transition-state theory on RPBE with PBEsol's prefactor gives a single Bi adatom at a B step (with a triangular microfacet) of Hf(0001) (remark: the same calculation in r2SCAN+rVV10 missed its lab check on barriers; only a scale, as the barrier is under 3 kT) a hop frequency per pathway on the terrace at 400 °C of 9.6e+10 s⁻¹. transition-state theory on RPBE with PBEsol's prefactor gives a single Co adatom at an A step (with a square microfacet) of Zr(0001) (remark: the same calculation in r2SCAN+rVV10 missed its lab check on barriers; the program warned about an electronic state; functionals disagree on its spin; the slab's magnetism may be an artefact) a hop frequency per pathway on the terrace at 25 °C of 2.1e+06 s⁻¹, a hop frequency per pathway on the terrace at 100 °C of 3.6e+07 s⁻¹, a hop frequency per pathway on the terrace at 250 °C of 9.6e+08 s⁻¹ and a hop frequency per pathway on the terrace at 400 °C of 5.9e+09 s⁻¹.